Calculated properties

r²SCAN with HSE06 band edges run on Pr₅Si₂O₈(SeO₃)₃F (P-1, no. 2), P incorporated on the Si sublattice (PSi), most favourable growth environment for this defect, position 2i, (x, y, z) = (0.12, 0.72, 0.38) finished: formation energy with Fermi level in mid gap = 0.20 eV
r²SCAN with HSE06 band edges run on magnesium chromate (Cmcm, no. 63), Cr-on-Mg antisite defect (CrMg) finished: zero phonon line (hole capture at charge 0) = 2.92 eV, relaxation energy (hole capture at charge 0) = 0.32 eV, emission peak if radiative (hole capture at charge 0) = 2.60 eV, emission width at 300 K (hole capture at charge 0) = 0.30 eV
r²SCAN+rVV10 run on silver dicyanamide (Pnma, no. 62), (010) facet, terminated by AgC₂N₃ over AgC₂N₃ finished: filled surface states above valence top = 0.10 eV, tensile surface stress averaged over directions = 0.1 N/m
hybrid DFT (HSE06) run on Sr4CaO5 (I4/m), (110) surface, ending in SrO over SrO and CaO, from the bulk band edges finished: ionization energy = 4.36 eV
RPA+ on r²SCAN's orbitals run on gallia, S diffusing interstitially, β-phase, 2+ charge state (remark: this method missed its lab check) finished: migration barrier (along [0 1 0]) = 0.84 eV
DFT (r2SCAN) run on MnNiAs (P-62m, no. 189), (10-10) facet, terminated by Mn over As finished: work function = 4.11 eV
r²SCAN with HSE06 band edges run on SrCuSeF (P4/nmm, no. 129), Mg incorporated on the Cu sublattice (MgCu), at the defect's most favorable μ limit finished: formation energy with Fermi level in mid gap = 1.96 eV
hybrid DFT (HSE06) run on CaGaO(BO₃) (Ccc2, no. 37), N incorporated on the O sublattice (NO), 8d site (0.2, 0.36, 0.32) finished: transition level above valence band (+3/+2) = 0.59 eV, transition level below conduction band (+3/+2) = 5.27 eV, transition level above valence band (0/-1) = 2.95 eV, transition level below conduction band (0/-1) = 2.91 eV
r²SCAN with HSE06 band edges run on CaFe2O4-type magnesium aluminum oxide, F incorporated on the O sublattice (FO), 4c site (0.09, 0.25, 0.57), most favorable growth conditions for this defect (remark: further charges may be stable) finished: formation energy with Fermi level at valence band top (charge +1) = -3.64 eV, formation energy with Fermi level at valence band top (charge -1) = 11.04 eV
DFT (r2SCAN) run on MnCoAl₂ (P4/mmm, no. 123), (100) facet, terminated by CoAl over MnAl and, on the other side, terminated by MnAl over CoAl finished: mean surface energy = 1.89 J/m², mean tensile surface stress averaged over directions = 1.5 N/m
r²SCAN with HSE06 band edges run on moganite (silicon dioxide), N incorporated on the O sublattice (NO), frac. coords [0.21, 0.43, 0.69], Wyckoff symbol 8f finished: zero phonon line (electron capture at charge 0) = 4.05 eV, relaxation energy (electron capture at charge 0) = 1.25 eV, mean phonon energy (electron capture at charge 0) = 102 meV, lower bound on the Huang Rhys factor (electron capture at charge 0) = 12.3, classical barrier to nonradiative capture (electron capture at charge 0) = 1.56 eV, emission peak if radiative (electron capture at charge 0) = 2.80 eV
DFT (r2SCAN) run on SrCuP (P63/mmc), (0001) surface, ending in half a plane of Sr over CuP finished: surface energy = 1.16 J/m2
DFT (r2SCAN) run on strontium peroxide (Pnma, no. 62), neutral O vacancy (VO), 4c position, (x, y, z) = (0.38, 0.25, 0.91), oxygen-rich environment finished: unrelaxed formation energy = 1.33 eV, change of net moment = 0.0 μB
r²SCAN with HSE06 band edges run on rock-salt calcium sulphide (Fm-3m, no. 225), S vacancy (VS) (remark: further charges may be stable) finished: zero phonon line (electron capture at charge +2) = 1.84 eV, relaxation energy (electron capture at charge +2) = 0.53 eV, mean phonon energy (electron capture at charge +2) = 31 meV, lower bound on the Huang Rhys factor (electron capture at charge +2) = 17.1, classical barrier to nonradiative capture (electron capture at charge +2) = 0.82 eV, emission peak if radiative (electron capture at charge +2) = 1.32 eV
hybrid DFT (HSE06) run on C₁₀H₈CoN₈O₂ (P-1, no. 2), (100) facet, terminated by a half layer of O₂H₂ over a half layer of H, CNH₂ (out of C₂N₂H₂), a half layer of C, H, CN (out of C₂N₂H₂), a half layer of H, H, a half layer of O₂H₂ and N, from the bulk band edges finished: ionization energy = 6.44 eV
r²SCAN+U run on BiNiO(AsO₄) (P-1, no. 2), (12-1) facet, terminated by O (out of 3 O) over Ni, BiO, As, O, 2 O (out of 3 O) and 3 O finished: surface energy = 0.97 J/m2
r²SCAN with HSE06 band edges run on Sr₂ScGaS₅ (Cmc2₁, no. 36), Ga vacancy (VGa) finished: zero phonon line (hole capture at charge 0) = 1.57 eV, relaxation energy (hole capture at charge 0) = 1.38 eV, mean phonon energy (hole capture at charge 0) = 13 meV, lower bound on the Huang Rhys factor (hole capture at charge 0) = 102.1, classical barrier to nonradiative capture (hole capture at charge 0) = 0.01 eV
r²SCAN with HSE06 band edges run on SrSnS₃ (Pnma, no. 62), Sr vacancy (VSr), at the defect's most favorable μ limit (remark: further charges may be stable) finished: formation energy with Fermi level at valence band top (charge +4) = -0.05 eV, formation energy with Fermi level at valence band top (charge +2) = 0.48 eV, formation energy with Fermi level at valence band top (charge 0) = 1.50 eV, formation energy with Fermi level at valence band top (charge -2) = 3.31 eV
hybrid DFT (HSE06) run on Cu₂InAlTe₄ (I-4, no. 82), In-on-Cu antisite defect (InCu), Wyckoff site 2c, atomic coordinates 0, 0.5, 0.25 (remark: further charges may be stable) finished: transition level above valence band (+2/0) = 0.89 eV, transition level below conduction band (+2/0) = 0.66 eV
DFT (r2SCAN) run on CaPdSn (Pnma, no. 62), neutral Sn vacancy (VSn), μ_Sn at the Sn-rich limit finished: unrelaxed formation energy = 2.41 eV, change of net moment = 0.0 μB
DFT (r2SCAN) run on HfNbGaC (P-3m1), (10-10) surface, ending in Ga (out of HfNbGa) over HfNb (out of HfNbGa) and 2 C finished: tensile surface stress averaged over directions = 1.6 N/m
hybrid DFT (HSE06) run on Zr2Pd2GaBi (I-42d), (101) surface, ending in Pd over ZrBi, Pd and ZrGa, from the bulk band edges finished: electron affinity = 3.56 eV
r²SCAN with HSE06 band edges run on inverse spinel MgGa2O4 (Imma), N on O's site, site 8i at 0.24 0.25 0.0, in the growth that favours it most finished: formation energy with Fermi level in mid gap = 2.52 eV
r²SCAN+U run on La₂FeAlO₆ (R-3, no. 148), (11-20) facet, terminated by O over O and O finished: surface energy = 1.31 J/m2